Calculated properties

| Formula | Symmetry | Case | Theory | Remark | Result |
|---|---|---|---|---|---|
| homogeneous gas reaction SiH(CH3)3 + NH2 → Si(CH3)3 + NH3 (abstraction route) | - | - | ωB97X-D3(BJ) | - | new N–H bond length in the second product 1.01 Å; Mayer bond order of the second product's new nitrogen–hydrogen bond 1.00; net charge on N in the second product from Hirshfeld population analysis -0.33 e |
| the aqueous cleavage of the Ga-N bond of Ga(OH)2(H2O)-NHGa(OH)2(H2O) (a cluster model of GaN) by H2SO4 | - | 3 further explicit waters, etchant at 1 mol/L, its parts already together, a path on which the metal first binds the new group | PBE0-D3(BJ)/SMD//B3LYP-D4 | this method missed its lab check; the change with temperature is unreliable; the metal has fewer neighbors than in many solids, so may react far more easily than its film; the metal may hold too few waters; ωB97M-V's barriers on metals are below measured ones; forms with a further bridge, which can be much lower, were left out | per-bond log10 TST rate (rate in s⁻¹) for 1 M preassociated etchant at T = 80 °C 2.7; per-bond log10 TST rate (rate in s⁻¹) for 1 M preassociated etchant at T = 160 °C 4.7 |
| clean Si(111)-(2×2) adatom reconstruction | - | reaction SiF4(g) → SiF3* + F* (dissociative adsorption; SiF3 goes to the Si rest atom and F to the Si adatom) at an adatom and the nearest rest atom (bare Si and bare Si), cell area 1.54 nm² | HSE06-D3(BJ)//r²SCAN+rVV10 | not checked against measurements | initial-state adsorption energy ΔE_ads (negative if energetically favourable) -0.31 eV; reaction energy relative to the separated reactants -1.92 eV |
| (10-10) surface of β-Si3N4 bearing 4.5 NH2 and 4.5 NH per square nanometer | - | band of the antisymmetric C-H stretch of CH3 bonded to N (the highest in wavenumber of 3 such; 5 modes per cell) at the reacting site after the step N-H* + Hf(NMe2)4 → N-Hf(NMe2)3* + HNMe2, 1.3 nm² surface cell | r²SCAN+rVV10 | such values missed their lab check in r2SCAN+rVV10; the product may have lower forms | lowest harmonic normal-mode frequency within the band 3036 cm^-1; ν̃_harm of the band's highest-wavenumber component 3067 cm^-1; harmonic vibrational wavenumber for light polarised along the surface normal 3042 cm^-1; band position (harmonic, electric vector parallel to the surface) 3051 cm^-1 |
| cubic SiC (3C, F-43m) with 3.12% of the carbon atoms replaced by zinc (1.5×10²¹ cm⁻³) | - | neutral dopants in a periodic supercell, undoped r2SCAN lattice parameters, without SOC | LAK on r²SCAN geometries | not checked against measurements; the valence band edge is ill-defined | calculated Ē_IB,maj − E_VBM of the lowest in-gap impurity band 1.02 eV; calculated bottom of the lowest-lying majority-spin impurity band within the bandgap, relative to the VBM 0.87 eV; calculated lowest spin-majority gap impurity band, upper edge above the VBM 1.49 eV; electron filling of the lowest-lying majority-spin impurity band within the bandgap 100 %; Zn-projected weight of the lowest spin-majority gap impurity band 30 %; weight on atoms neighboring Zn of the lowest majority-spin impurity band in the band gap 29 % |
| β-gallium sesquioxide | C2/m | nearest-neighbor Be(Ga)–Hf(Ga) pair, charge +1, spin 1/2, on the Ga site with 4 O at a mean 1.84 Å and the Ga site with 6 O at a mean 2.00 Å, about C1 symmetry, nucleus: Ga with 6 O at 1.91 to 2.11 Å, 2.11 Å from the atom with the most spin | DD-PBE0 on HSE06 geometries | the isotropic part lacks core polarization | Fermi contact term for ⁶⁹Ga -44.9 MHz; ⁶⁹Ga anisotropic hyperfine parameter b (A∥ = a + 2b) -0.79 MHz |
| otherwise clean GaAs(110) surface | - | reaction CH3* + H* → CH4(g) (recombinative desorption) at two top atoms that face each other across a trough (Ga-CH3 and As-H), 1.35 nm² supercell | rev-vdW-DF2//r²SCAN+rVV10 | r2SCAN+rVV10 missed its lab check on barriers | Ea 1.06 eV; reverse activation barrier measured from the adsorbed final state 1.87 eV |
| SiH2I–I bond-breaking step SiH2I2* → SiH2I* + I* on Si-terminated t-WSi2(112) with 4.8 CH3 nm⁻² preadsorbed | - | supercell area of 1.24 nm² | rev-vdW-DF2 | this method missed its lab check on clean surfaces' barriers; the surface itself rearranges; the barrier may be too high, as the path starts above the reactants' lowest state; the layer rearranges into a higher form than its reference, and a lower one may exist | reverse Ea relative to isolated adsorbed products 1.37 eV |
| MoO2Br2* → MoO2Br* + Br* on Mo(321) precovered with 7.2 CH3/nm² | - | supercell area of 1.11 nm² | rev-vdW-DF2 | the layer rearranges into a higher form than its reference, and a lower one may exist; the search may have missed a lower arrangement of the layer; further bonds break past the saddle | Mo-Br bond length in the transition state (breaking bond) 3.23 Å; magnitude of the TS imaginary frequency with the slab atoms held fixed 154 cm^-1; Bader charge on the adsorbate in the transition state (net) -2.29 e; change in forward activation energy on including zero-point energy -0.02 eV |
| CHCHCHCHCHCH* → 2 CHCHCH* on Ir(100) | - | - | rev-vdW-DF2 | - | stretched C–C distance of the dissociating bond in the transition state 1.84 Å; magnitude of the TS imaginary frequency with the slab atoms held fixed 521 cm^-1; Bader charge on the adsorbate in the transition state (net) -0.56 e; change in forward activation energy on including zero-point energy -0.09 eV |
| an O vacancy near the interface of Si2N2O on Si(001) | - | 2.7 Å into the amorphous Si2N2O from interface 1, at a site bonded to 2 Si | HISS | one site in one model; shallow levels aren't counted; the defect moves or rebonds away from this site | equilibrium charge state for any Fermi level position in the Si gap 0.00 e |
| Ir in place of one Al atom in the top plane of the Al/Ir-terminated IrAl(110) surface | - | - | RPBE on rescaled rev-vdW-DF2 geometries | the same calculation in rev-vdW-DF2 missed its lab check on pure metals | substitution energy of Ir for Al relative to bulk Ir and bulk Al 2.80 eV; energy of the impurity at this site relative to the same kind of site 4.4 Å deep (negative means more stable here) -1.09 eV |
| a Si dangling bond (backed by two Si and one O) with P in place of the Si near the interface of HfSiO4 on Si(001) | - | 0.7 Å into the Si from interface 1, the upper (001) face of Si against HfSiO4 | HSE06 hybrid DFT | one site in one model; one charge is only metastable; this method missed its lab check | thermodynamic charge-state transition energy (0/-1) from the top of the silicon valence band 1.77 eV; thermodynamic charge-state transition energy (0/-2) from the top of the silicon valence band 1.47 eV; thermodynamic charge-state transition energy (-1/-2) from the top of the silicon valence band 1.17 eV |
| cubic potassium metatantalate | Pm-3m | cubic perovskite, uniaxial tension along [111], lateral stresses relaxed | HSE06 on r²SCAN geometries | the same calculation in r2SCAN missed its lab check; in r2SCAN an instability sets in before the peak | ideal strength in tension, estimated at the strain where the r2SCAN stress peaks 84.2 GPa |
| bond cleavage in HCOOH* to yield CHOH* and O* on Ru(0001) with an acetylacetonate adlayer of 2.5 ligands nm⁻² | - | 1.59 nm² cell, acac: acetylacetonate | rev-vdW-DF2 | this method missed its lab check on clean surfaces' barriers; the clean surface's cell may differ in width | ΔETS relative to the clean surface (gas-phase reference for both) 0.31 eV |
| amorphous In-Zn-O with In:Zn = 5:1 | - | Zn atom (neighbours O at 1.94, 2.04, 2.11 and 2.43 Å; H at 1.75 Å; nearest metal In at 3.07 Å; 1.75 Å from the defect) at an O vacancy with one H 3.4 Å away (charge -1; as H on metal; the missing O was bonded to 3 In and 1 Zn; the metals nearest to the vacant site are In at 1.7 Å, In at 2.0 Å, In at 2.4 Å, In at 2.5 Å and Zn at 3.7 Å) | r²SCAN ΔSCF | not checked against measurements; a learned potential made the glass; the structure isn't a minimum in HSE06; it may ionize in a larger cell; metals trap two of the electrons, and in HSE06 such forms are almost never as stable as charge +1; without the cell's charged background, about 0.2 eV higher per unit of positive charge | EB(Zn 2p) − ⟨EB(Zn 2p, defect-free film)⟩ 0.51 eV |
| interstitial C near the interface of SiO2 on 4H-SiC(1-100) | - | 5.1 Å into the amorphous SiO2 from interface 2, bonded to 1 O + 1 Si at charge +2, bonded to 1 O + 2 Si at charge -2, Fermi level at the VBM of 4H-SiC, against graphite | HISS | one site in one model; includes a wider rearrangement of the stack; not checked against measurements | formation energy, charge state 0 4.15 eV |
| Hf(NMe2)4 adsorbed on bare 4H-SiC(11-20) | - | molecularly adsorbed at 0.93 per nm² | r²SCAN+rVV10 | partly dissociated, with a bond stretched by over 18% | closest bonding distance of adsorbate Hf to surface C 2.18 Å; closest bonding distance of adsorbate N to surface Si 1.85 Å; largest-magnitude change in Hf-N bond length on adsorption (signed) 0.397 Å; largest-magnitude change in C-N bond length on adsorption (signed) 0.049 Å; largest-magnitude change in C-H bond length on adsorption (signed) -0.014 Å |
| (101) α-cristobalite SiO2 with an OCH3 density of 4.9 nm⁻² | - | one impact of a neutral 25 eV Ar atom, polar angle 0°, incoming line 2.00 Å from H (1.9 Å above top) and 1.51 Å from H (0.6 Å above top), 0 K substrate, depths below the host's highest atom, negative above it | r²SCAN molecular dynamics | one trajectory, not a mean | projectile depth at 292.7 fs 4.11 Å |
| Ti vacancy in a stack of monoclinic HfO2(010) between TiN(001) electrodes with 7.5 more O per nm² | - | electrode side of interface 1, 4.4 Å from the interface, 6 N neighbours, 9.4×10¹³ /cm² | LAK | one site in one model; only its sign was checked against measurements | ΔΦB,n (> 0 when the effective work function increases) 0.03 eV |
| cubic yttrium sesquioxide | Ia-3 | nearest-neighbor Ca(Y)–v(O) pair, charge 0, spin 1/2, on the Y site with 6 O at a mean 2.28 Å, about C1 symmetry, nucleus: O with 4 Y at 2.26 to 2.33 Å, 2.3 Å from the atom with the most spin | r²SCAN on HSE06 geometries | in a test radical the isotropic part was over 25% off the all-electron value | isotropic hyperfine parameter a for ¹⁷O -9.75 MHz; anisotropic part b of the ¹⁷O hyperfine interaction (A∥ = a_iso + 2b) -2.08 MHz |
| wurtzite aluminium nitride | - | Sn(Al) defect, charge 0, spin 1/2, about Cs symmetry, nucleus: N with 4 Al at 1.89 to 1.90 Å, 3.49 Å from the atom with the most spin | PBEsol on HSE06 geometries | this charge is never the stable one | a_iso(¹⁴N) 7.04 MHz; ¹⁴N dipolar HFCC A_dip (A∥ = A_iso + 2A_dip) 0.39 MHz; ¹⁴N quadrupole coupling constant e²qQ/h -0.05 MHz; N↑ − N↓ in the atom's Voronoi cell 0.012 electrons |
| bare Ni(111) | - | ordered monolayer of the phosphonic acid C11H26NO3P (R-PO(OH)2 → RPO3H* + ½ H2, R = 11-aminoundecyl), 3.21 molecules per nm², 1 per cell | r²SCAN+rVV10 on rev-vdW-DF2 geometries | not checked against measurements | energy of reaction per attached molecule starting from the unfunctionalised substrate and the gas (negative if downhill) -2.82 eV; work function of the surface without the monolayer 5.01 eV |
| amorphous oxide with a metal composition of In:Ga:Zn = 2:1:3 | - | In atom (with a share of the trapped electrons; neighbours O at 2.10, 2.17 and 2.28 Å; nearest metal Ga at 2.66 Å; 1.72 Å from the defect) at an O vacancy with one H 3.6 Å away (charge -1; as H on metal; the missing O was bonded to 1 In, 2 Ga and 1 Zn; the metals nearest to the vacant site are Ga at 1.3 Å, In at 1.7 Å, Zn at 2.7 Å, Ga at 3.1 Å and Zn at 3.3 Å) | HSE06 ΔSCF on r²SCAN geometries | not checked against measurements; a learned potential made the glass; metals trap two of the electrons, and in HSE06 such forms are almost never as stable as charge +1; without the cell's charged background, about 0.2 eV higher per unit of positive charge | EB(In 3d) − ⟨EB(In 3d, defect-free film)⟩ -0.13 eV |